Simulation summary

Mo₂RhAl₅ [#123] / r²SCAN / electronic DOS in a window of about ±0.2 eV centered on the Fermi energy 0.701 states/eV per atom / Voigt–Reuss–Hill shear modulus 71.84 GPa / Young's modulus (Voigt–Reuss–Hill average) 188.2 GPa / stiffness matrix element C11 230.4 GPa / stiffness matrix element C12 160.2 GPa / stiffness matrix element C13 112.3 GPa
NiCuAl [#156] / r²SCAN / electronic DOS in a window of about ±0.2 eV centered on the Fermi energy 0.500 states/eV per atom / average v_F 5.217 10⁵ m/s
L12 LuAl3 [Pm-3m] / GGA-PBE / electronic DOS in a window of about ±0.2 eV centered on the Fermi energy 0.324 states/eV per atom / average v_F 7.403 10⁵ m/s
AgCuAl₃ [#156] / GGA-PBEsol / electronic DOS in a window of about ±0.2 eV centered on the Fermi energy 0.288 states/eV per atom / Voigt–Reuss–Hill shear modulus 29.46 GPa / Young's modulus (Voigt–Reuss–Hill average) 80.57 GPa / stiffness matrix element C11 159.7 GPa / stiffness matrix element C12 87.99 GPa / stiffness matrix element C13 57.23 GPa